| Formula | Symmetry | Case | Functional | Closest separation of the C atom pair [Å] |
|---|---|---|---|---|
| Al6In3CN8 | P1, #1 | close pair | r²SCAN | 2.026 |
| Mg7Ge7C2N12 | P-1, #2 | close pair | GGA-PBEsol | 2.360 |
| Ga2Sc6CN7 | R-3m, #166 | middle pair | r²SCAN | 4.258 |
| Si6CN7 | P-3 | far pair | GGA-PBEsol | 4.709 |
| Al6Sc9C2N13 | Cm, #8 | far pair | GGA-PBEsol | 4.356 |